Crystal & Symmetry & Functional & Mean linear thermal expansion at 300 K by r2SCAN [10⁻⁶/K] & Mean linear thermal expansion from 300 to 1000 K by r2SCAN [10⁻⁶/K] & Mean Grüneisen parameter at 300 K by r2SCAN & Thermal pressure coefficient at 300 K by r2SCAN [MPa/K] \\
\hline
Pa2Os3Al9 & Cmcm & r2SCAN, quasi-harmonic to first order & 7.8 & 8.5 & 1.62 & 3.60 \\